[r2SCAN+SOC] BaAg2SiSe4 in #23 (remark: The undoped crystal's own electrons and holes change the coefficient by 10 μV/K or more up to 10¹⁸ per cm³ at 900 K, and the second set's often at heavier doping and lower temperature too. Those values hang on the gap, and on giving electrons and holes the same relaxation time. r2SCAN usually makes a gap too narrow. HSE06 gives these bands a gap of 1.23 eV): thermoelectric power of the undoped crystal at 600 K with density-of-states scattering = -360 μV/K, thermoelectric power of the undoped crystal at 900 K with density-of-states scattering = -214 μV/K
[HSE06+SOC] Ge2Sb2Se5 in #164: thermoelectric power of the undoped crystal at 300 K with density-of-states scattering = -21 μV/K, thermoelectric power of the undoped crystal at 600 K with density-of-states scattering = -13 μV/K, thermoelectric power of the undoped crystal at 900 K with density-of-states scattering = -41 μV/K
[HSE06+SOC] chalcopyrite MgSiAs2: thermoelectric power of the undoped crystal at 900 K with density-of-states scattering = -684 μV/K
[r2SCAN+SOC] In7GeIrO8 in #216 (remark: The undoped crystal's own electrons and holes change the coefficient by 10 μV/K or more up to 10¹⁸ per cm³ at 600 K and up to 10²⁰ at 900 K, and the second set's often at heavier doping and lower temperature too. Those values, of which some even have their sign reversed, hang on the gap, and on giving electrons and holes the same relaxation time. r2SCAN usually makes a gap too narrow. HSE06 gives these bands a gap of 1.29 eV; The holes are so heavy that they may hop rather than move in bands, which the calculation assumes): thermoelectric power of the undoped crystal at 600 K with density-of-states scattering = -464 μV/K, thermoelectric power of the undoped crystal at 900 K with density-of-states scattering = -280 μV/K